Simulation summary

r²SCAN run on MnCo₅Al₆ (space group Cmmm, no. 65), (001) surface plane, 3 Al termination above 3 Co finished: electron work function = 3.5 eV
r²SCAN run on Ni2VAl (space group Fm-3m), (100) surface, ending in VAl over 2 Ni and, on the other side, ending in 2 Ni over VAl finished: average surface energy = 2.70 J/m^2, half the trace of the mean surface stress tensor (tensile positive) = 3.4 N/m
HSE run on α-Al₂O₃, Si_Al–Si_Al pair finished: metastable (2−/−) level relative to the valence band maximum = 6.27 eV, metastable (2−/−) level's depth below the conduction band minimum = 1.83 eV
r²SCAN run on GeSi₃ (space group P4̄m2, no. 115), (101) surface plane, GeSi termination above 2 Si, from the bulk band edges finished: ionization potential (IP) = 5.2 eV
r2SCAN with HSE06 band edges run on GaVO4 (space group C2/m), Ga vacancy (remark: further charges may be stable) finished: (2+/3+) level relative to the valence band maximum = 0.66 eV, (2+/3+) level's depth below the conduction band minimum = 3.05 eV, (+/2+) level relative to the valence band maximum = 0.95 eV, (+/2+) level's depth below the conduction band minimum = 2.76 eV, (3−/+) level relative to the valence band maximum = 1.51 eV, (3−/+) level's depth below the conduction band minimum = 2.20 eV
r²SCAN run on Mg₅Rh (space group C2/m, no. 12), (201̄) surface plane, half a layer of Mg termination above Mg and Mg finished: scalar surface stress ½ Tr f (positive if tensile) = 1.1 N/m
r2SCAN+rVV10 with HSE06 band edges run on InSiSe₃ (space group P3̄1m, no. 162), v_In (remark: further charges may be stable) finished: number of unpaired electrons (q = +3) = 0.00, number of unpaired electrons (q = +1) = 0.00, number of unpaired electrons (q = -1) = 0.00, number of unpaired electrons (q = -2) = 1, number of unpaired electrons (q = -3) = 0.00
r²SCAN run on Sr₃Pd₂Ag₂Ge₄ (space group Immm, no. 71), (114) surface plane, Ge termination above Ge and SrAg finished: vertical relaxation of surface germanium (negative towards the centre of the slab) = -0.20 angstrom